Computed values

Q: What does r2SCAN meta-GGA give for tetragonal Mn-Ga compound Mn5Ga8 (I4/mmm)?
A: The crystal density is 6.77 g cm⁻³ and the cohesive energy Ec is 3.13 eV atom⁻¹.

Task: estimate the r2SCAN+U result for orthorhombic Li4Cr3F12 (lithium chromium fluoride) (Pnnn).
Answer: crystal density 3.32 g cm⁻³ and E_compound − E_competing phases 31 meV atom⁻¹

Q: What does r2SCAN+rVV10 give for tetragonal Cu2Cd3Se4 (copper cadmium selenide) (P-4m2)?
A: The crystal density is 5.96 g cm⁻³, the E_compound − E_competing phases is 87 meV atom⁻¹ and the cohesive energy Ec is 3.01 eV atom⁻¹.

Q: What does r2SCAN+rVV10 give for orthorhombic CsMgScSe3 (cesium magnesium scandium selenide) (Cmcm)?
A: The crystal density is 4.22 g cm⁻³, the E_compound − E_competing phases is 28 meV atom⁻¹ and the cohesive energy Ec is 4.21 eV atom⁻¹.

Task: estimate the r2SCAN meta-GGA result for orthorhombic Ni2MnGe (nickel manganese germanide) (Pmma).
Answer: crystal density 8.46 g cm⁻³, E_compound − E_competing phases 9 meV atom⁻¹, cohesive energy Ec 4.40 eV atom⁻¹ and Fermi-level density of states 0.41 per eV per atom

Task: estimate the r2SCAN meta-GGA result for hexagonal Ba2NiGe3 (barium nickel germanide) (P6/mmm).
Answer: crystal density 5.82 g cm⁻³, E_compound − E_competing phases 32 meV atom⁻¹, cohesive energy Ec 3.98 eV atom⁻¹ and Fermi-level density of states 0.47 per eV per atom

Q: What does r2SCAN meta-GGA give for cubic Fe-Co compound Fe7Co9 (Pm-3m)?
A: The crystal density is 8.42 g cm⁻³, the E_compound − E_competing phases is 12 meV atom⁻¹, the cohesive energy Ec is 4.88 eV atom⁻¹ and the Fermi-level density of states is 0.61 per eV per atom.

Task: estimate the r2SCAN meta-GGA result for rhombohedral RbLi6Se3 (rubidium lithium selenide) (R-3m).
Answer: crystal density 2.55 g cm⁻³, E_compound − E_competing phases 104 meV atom⁻¹, cohesive energy Ec 2.96 eV atom⁻¹ and Fermi-level density of states 0.08 per eV per atom

Task: estimate the r2SCAN+D4 result for AlBr3 (P21/c).
Answer: crystal density 3.33 g cm⁻³
When it is measured, the density is 3.2 g/cm³ (given as relative density).

Task: estimate the r2SCAN+rVV10 result for RaIBr (P4/nmm).
Answer: crystal density 5.94 g cm⁻³, E_compound − E_competing phases 33 meV atom⁻¹ and cohesive energy Ec 3.84 eV atom⁻¹

Q: What does r2SCAN+rVV10 give for orthorhombic Ag5PTe4 (Cmc21)?
A: The crystal density is 6.90 g cm⁻³, the E_compound − E_competing phases is 68 meV atom⁻¹ and the cohesive energy Ec is 2.94 eV atom⁻¹.

Task: estimate the r2SCAN meta-GGA result for monoclinic Ba4SnTeS4 (P21/m).
Answer: crystal density 4.63 g cm⁻³ and cohesive energy Ec 4.53 eV atom⁻¹